Computed values

amorphous Al2O3 surface with an OH density of 7.2 nm⁻², reaction O-H* + AlMe2(OiPr) → O-AlMe2* + iPrOH (AlMe2(OiPr) = isopropoxodimethylaluminium) at a full inhibitor layer of acetic acid (bound by AcOH + OH* → C2H3O2* + H2O; 5.4 per nm²), 1.11 nm² supercell, gas pressure 10 Pa by transition-state theory on rev-vdW-DF2//r2SCAN+rVV10 (remark: not checked against measurements; one patch of a glass that a learned potential made; the reference layer relaxed to a lower form; the slab has a lower form; with estimated vibrations) → k_B T² d ln k/dT for the reaction from the adsorbed state at 250 °C 2.63 eV, log k (base 10, k in s⁻¹) for the surface reaction from the adsorbed state at 250 °C -12.3, log k_b (base 10, backward reaction, s⁻¹) at 250 °C 7.3, base-10 logarithm of the reactive sticking coefficient, 250 °C -23.5
amorphous SiO2 after drying, with exposed, strained Si and a free OH coverage of 1.4 per nm², reaction aniline → NHPh* + H* (by N-H scission, opening one of the surface's Si-O bonds), 1.45 nm² supercell, gas pressure 10 Pa by transition-state theory on optB88-vdW//r2SCAN+rVV10 (remark: r2SCAN+rVV10 missed its lab check on sticking probabilities; one patch of a glass that a learned potential made; the slab has a lower form) → k_B T² d ln k/dT for the reaction from the adsorbed state at 250 °C 0.57 eV, log k (base 10, k in s⁻¹) for the surface reaction from the adsorbed state at 250 °C 7.6, log k_b (base 10, backward reaction, s⁻¹) at 250 °C 5.1, log10 of forward reaction events per site per second at 250 °C, disregarding the reverse reaction 4.4
amorphous Si3N4 with 4.3 NH2 and 4.3 NH per nm², reaction Mo(CO)6 → Mo(CO)5* + CO at a full inhibitor layer of methanesulfonic acid (bound by MeSO3H + NH2* → CH3SO3* + NH3; 3.4 per nm²), less one molecule per cell,, 1.16 nm² cell, gas at 10 Pa by transition-state theory on rev-vdW-DF2//r2SCAN+rVV10 (remark: not checked against measurements; its edge-sharing tetrahedra may be unusually reactive; one patch of a glass that a learned potential made; the slab has a lower form; with estimated vibrations) → k_B T² d ln k/dT for the reaction from the adsorbed state at 250 °C 1.57 eV, log k (base 10, k in s⁻¹) for the surface reaction from the adsorbed state at 250 °C -3.1, log k_b (base 10, backward reaction, s⁻¹) at 250 °C 7.6, base-10 logarithm of the reactive sticking coefficient, 250 °C -15.0
Ru(0001) with O adatoms occupying 25% of the hcp hollow sites in a (2×2) array, reaction MoF6 → MoF5* + F*, 1.01 nm² supercell, gas pressure 10 Pa by transition-state theory on optB88-vdW//r2SCAN+rVV10 (remark: r2SCAN+rVV10 missed its lab check on sticking probabilities) → k_B T² d ln k/dT for the reaction from the adsorbed state at 250 °C 0.05 eV, log k (base 10, k in s⁻¹) for the surface reaction from the adsorbed state at 250 °C 11.9, log10 of forward reaction events per site per second at 250 °C, disregarding the reverse reaction 4.2